Computed values

Q: What does r2SCAN+rVV10 give for the 16-cation-layer free-standing (210) slab of NaCl-type MgO (Fm-3m) ((2×1) surface cell of 39 Å², 2 H2O adsorbed per side) (remark: not checked against measurements)?
A: The mean bond length in cation layer 1 (counted from the surface, mean of both faces) is 2.019 Å, the mean bond length in cation layer 2 (counted from the surface, mean of both faces) is 2.098 Å, the mean bond length in cation layer 3 (counted from the surface, mean of both faces) is 2.092 Å, the mean bond length in cation layer 4 (counted from the surface, mean of both faces) is 2.086 Å, the mean bond length in cation layer 5 (counted from the surface, mean of both faces) is 2.098 Å and the mean bond length in cation layer 6 (counted from the surface, mean of both faces) is 2.095 Å.

Task: estimate the LDA result for lead-doped HfO2 in the polar Pca2_1 phase, Pb on 6.25% of cation sites with compensating V_O on 3.12% of O sites (zero external stress, random alloy modelled by one Hf30Pb2O62 SQS) (remark: not checked against measurements).
Answer: mean optical permittivity 5.33

Task: estimate the rev-vdW-DF2//PBE0-D3(BJ) result for the gas-phase reaction SiH2Cl2 → SiHCl2 + H (remark: not checked against measurements).
Answer: reaction enthalpy at 298 K 368.0 kJ/mol

Task: estimate the harmonic transition-state theory on rev-vdW-DF2 result for the reaction Mo(CH2CHCH2)Cp(CO)2* → MoCp(CO)2* + CH2CHCH2* on Mo(111) (remark: this method missed its lab check on barriers).
Answer: log10 of the forward rate constant in s⁻¹ (200 °C) 11.0, log10 of the forward rate constant in s⁻¹ (300 °C) 11.6, log10 of the forward rate constant in s⁻¹ (400 °C) 12.1, log10 of the backward rate constant in s⁻¹ (300 °C, per site at unit coverages) -3.3 and log10 of the reaction probability per collision from the gas (300 °C) 0.0